DFT results

DFT-HSE06 run on an O vacancy with added 2 H near the interface of HfO2/SiO2 on Si0.75Ge0.25(001) strained to Si, 2.8 Å into the amorphous SiO2 from interface 1, the upper (001) face of Si0.75Ge0.25 against SiO2 (remark: one site in one model; shallow levels aren't counted) finished: stable charge state q for EF anywhere in the Si0.75Ge0.25 band gap = 0.00 e
DFT-HSE06 run on an O vacancy near the interface of SiO2 on Si0.75Ge0.25(001) strained to Si, 4.2 Å into the amorphous SiO2 from interface 1, at a site bonded to 2 Si (remark: one site in one model; shallow levels aren't counted) finished: stable charge state q for EF anywhere in the Si0.75Ge0.25 band gap = 0.00 e